Calculated properties

A (0001) slab of ω-Zr (space group No. 191) (14.5 Å film) was studied in PBEsol, where its surface energy γ equals 2.21 J/m^2. Experiment gives Zr (α (hcp), P63/mmc) a mean surface energy of 1.9 J/m².
The (11-20) surface of CdZnTe2 (space group R3m) (8.9 Å film) was studied in PBE, where its ionization potential (IP) equals 5.18 eV.
GeN8Si2Sn2Zr (space group No. 6) was studied in LDA (remark: doubtful: it includes the strain energy of another functional's geometry), where its heat of formation equals -0.72 eV per atom.
Within PBEsol, a (0 0 1) slab of NbO4Y (space group No. 13) (5.3 Å film) is found to have an EA of 3.17 eV.
Within LDA, Cu3Ti-type Cu3Sn (remark: doubtful: it includes the strain energy of another functional's geometry) is found to have a heat of formation of 0.03 eV per atom. Experimentally, it has a formation enthalpy of -32.8 kJ/mol (orthorhombic Cu3Ti type).
Cu6BrCl5 (space group P31m) was studied in PET-OMAD-S (machine-learned potential), where its speed of sound (shear waves, polycrystal) equals 1.390 km/s and its Debye temperature derived from elastic moduli equals 176.2 K.
Within MACE-MPA-0 (machine-learned potential), a neutral arsenic-site vacancy in AsGa6P5 (space group No. 156) (48-atom cell, from the pure elements) is found to have a defect formation enthalpy ΔH_f of 2.39 eV.
A (1 0 0) slab of HfSi2Ti (space group No. 31) (7.4 Å film) was studied in r2SCAN (remark: doubtful: it includes the strain energy of another functional's geometry), where its surface energy γ equals 1.99 J/m^2.
The (10-10) surface of NiAs-type CrTe (space group P63/mmc) (10.5 Å film) was studied in LDA (remark: doubtful: it includes the strain energy of another functional's geometry), where its surface energy γ equals 0.71 J/m^2.
The (11-20) surface of Na3I2Br (space group P-6m2) (8.6 Å film) was studied in PBEsol, where its surface energy γ equals 0.19 J/m^2.
Cd2SSe2TeZn2 (space group No. 25) was studied in PBE, where its heat of formation equals -0.59 eV per atom.
A silver atom occupying a lithium lattice site in LiO4Ti2 (space group No. 141) (1 in 4) was studied in MS2 (remark: doubtful: it includes the strain energy of another functional's geometry), where its substitution energy equals 4.47 eV.
Within PET-MAD-S 1.6 (machine-learned potential), CuInSSe (space group No. 160) is found to have a min. optical phonon freq. at Γ (imag. as negative) of 32.85 cm-1.
Within PBE, a (1 1 0) slab of InSn (space group No. 123) (11.7 Å film) is found to have a mean NN distance of 3.168 Å, a vertical distance between the film's topmost and bottommost nuclei of 9.400 Å and a shortest interatomic distance of 3.052 Å.
A gold atom occupying a cadmium lattice site in CdSe2Zn (space group No. 160) (1 in 7) was studied in SevenNet-l3i5 (machine-learned potential), where its substitution energy equals 1.76 eV.
Within LDA, a (11-20) slab of As2CdSn (space group No. 166) (6.0 Å film) is found to have a vacuum work function of 4.60 eV.
A 2D sheet of CSi (space group No. 187) (3 layers) was studied in HSE06@PBE, where its theoretical lowest direct band-gap energy E_dir equals 2.800 eV. When bulk CSi (3C, F-43m) is measured, the smallest direct gap is 5.8 eV (X5v-X1c critical point transition, assigned with band calculation, reflectivity).
Within LDA, a chlorine atom occupying a sulfur lattice site (site 2 of 3) in Ga8S3Se5 (space group No. 1) (1 in 6) (remark: doubtful: it includes the strain energy of another functional's geometry) is found to have a substitution energy of 0.86 eV.
Within PBEsol, O4ScTa (space group No. 119) is found to have a static ε_r of 30.5.
A sheet of Ge2SSe (space group P21/m) (1 layer) was studied in MS2, where its EA equals 3.32 eV.
The (110) surface of stishovite (SiO2) (space group P42/mnm) (5.9 Å film) was studied in PBE, where its EA equals 3.95 eV. Experimentally, SiO2 (amorphous) has an electron affinity of 0.9 eV (300 K, approximate).
Within PBE, a (11-20) slab of GaMgO4Sc (space group No. 160) (8.2 Å film) is found to have an ionization potential (IP) of 5.50 eV.
Within PBEsol, a (1 1 0) slab of zinc-blende AlN (9.3 Å film) is found to have a mean NN distance of 1.848 Å, a vertical distance between the film's topmost and bottommost nuclei of 7.725 Å and a shortest interatomic distance of 1.788 Å.
Within PET-OMat-S (machine-learned potential), the (110) surface of CoNi3B2 (space group Fmm2) (5.4 Å film) is found to have a surface energy γ of 2.41 J/m^2.